orthorhombic BiSc2SbO8 (Cmmm), (010) face, 6.9 Å film by HSE06 -> surface energy 0.6 J/m2
tetragonal CdPb4S5 (I4), (110) face, 6.5 Å film by PET-OMat-S (machine-learned potential) -> surface energy 0.2 J/m2
K2ZrF6 (C2/c), (010) surface, 11.4 Å film by r2SCAN -> surface energy 0.3 J/m2
monoclinic IrLaO4 (P21/c), (001) face, 7.4 Å film by r2SCAN -> surface energy 1.0 J/m2
rhombohedral Pt2V3Nb3 (R32), (10-10) face, 10.1 Å film by vdW-DF (remark: doubtful: it includes the strain energy of another functional's geometry) -> surface energy 2.5 J/m2
tetragonal Ga2Ru2Sc (P4/mbm), (100) face, 7.0 Å film by MACE-MPA-0 (machine-learned potential) -> surface energy 1.8 J/m2
monoclinic BiLaO4 (C2/c), (001) face, 4.1 Å film by LDA (remark: doubtful: it includes the strain energy of another functional's geometry) -> surface energy 0.7 J/m2
Pt2NiAg (R-3m), (11-20) surface, 8.2 Å film by BEEF-vdW (remark: doubtful: it includes the strain energy of another functional's geometry) -> surface energy 1.6 J/m2
tetragonal GaRh2CaGe (P4/nmm), (100) face, 8.3 Å film by vdW-DF (remark: doubtful: it includes the strain energy of another functional's geometry) -> surface energy 1.2 J/m2
triclinic AlInSe2 (P-1), (010) face, 10.1 Å film by PET-MAD-S 1.6 (machine-learned potential) -> surface energy 0.2 J/m2
orthorhombic Pd5V (Cmmm), (010) face, 22.8 Å film by vdW-DF-cx (remark: doubtful: it includes the strain energy of another functional's geometry) -> surface energy 1.9 J/m2
HfZr2Co3 (P-3m1), (10-10) surface, 11.5 Å film by HISS (remark: doubtful: it includes the strain energy of another functional's geometry) -> surface energy 2.7 J/m2
orthorhombic SnZr3 (Cmcm), (001) face, 10.3 Å film by r2SCAN -> surface energy 1.6 J/m2
tetragonal ScBa2O4 (I4/mmm), (100) face, 6.2 Å film by HSE06 (remark: doubtful: it includes the strain energy of another functional's geometry) -> surface energy 0.8 J/m2
orthorhombic Al2ZnAu2 (Pmmn), (010) face, 8.7 Å film by SOGGA (remark: doubtful: it includes the strain energy of another functional's geometry) -> surface energy 1.2 J/m2
double perovskite IrCeSr2O6, (010) face, 11.7 Å film by r2SCAN -> surface energy 1.2 J/m2
tetragonal Ca5Sr4Ba4 (I4/m), (101) face, 11.0 Å film by HSE06 (remark: doubtful: it includes the strain energy of another functional's geometry) -> surface energy 0.4 J/m2
orthorhombic TiSi (titanium monosilicide) (Cmmm), (010) face, 12.4 Å film by PBEsol -> surface energy 1.4 J/m2
hexagonal BiBaLi (P63/mmc), (11-20) face, 9.9 Å film by mBEEF (remark: doubtful: it includes the strain energy of another functional's geometry) -> surface energy 0.6 J/m2
tetragonal RuTi2 (I4/mmm), (100) face, 7.6 Å film by r²SCAN+rVV10 -> surface energy 2.9 J/m2
tetragonal Pd2Ta (I4/mmm), (001) face, 16.7 Å film by r2SCAN -> surface energy 2.2 J/m2
monoclinic PtIrGe2 (P21/m), (010) face, 3.7 Å film by PET-MAD-S 1.6 (machine-learned potential) -> surface energy 1.0 J/m2
KAuCdS2 (P2/c), (010) surface, 21.4 Å film by r2SCAN -> surface energy 0.5 J/m2
tetragonal IrCuLaGe2 (I-4m2), (100) face, 8.3 Å film by r²SCAN+SOC -> surface energy 1.2 J/m2
tetragonal Nb4TaSi3 (I4/mcm), (100) face, 10.0 Å film by r²SCAN+SOC (remark: doubtful: it includes the strain energy of another functional's geometry) -> surface energy 2.7 J/m2
tetragonal GaCoMo (I4mm), (100) face, 11.0 Å film by vdW-DF2 (remark: doubtful: it includes the strain energy of another functional's geometry) -> surface energy 1.9 J/m2
cubic Ga12Mn (Im-3), (001) face, 11.2 Å film by HSE12s (remark: doubtful: it includes the strain energy of another functional's geometry) -> surface energy 0.4 J/m2
L12 Mn3Sb (Pm-3m), (111) surface, 8.7 Å film by LDA+SOC (remark: doubtful: it includes the strain energy of another functional's geometry) -> surface energy 0.7 J/m2
hexagonal Cr6ZrGe6 (P6/mmm), (10-11) face, 7.6 Å film by PET-OMat-S (machine-learned potential) -> surface energy 1.5 J/m2
trigonal Cd2RaP2 (P-3m1), (11-20) face, 6.6 Å film by r²SCAN+SOC (remark: doubtful: it includes the strain energy of another functional's geometry) -> surface energy 0.6 J/m2
tetragonal Ca3Sr2Ba (P4/mmm), (110) face, 6.5 Å film by HSE06 (remark: doubtful: it includes the strain energy of another functional's geometry) -> surface energy 0.3 J/m2
PtSeTe (P21/m), (001) surface, 13.6 Å film by PBEsol -> surface energy 0.8 J/m2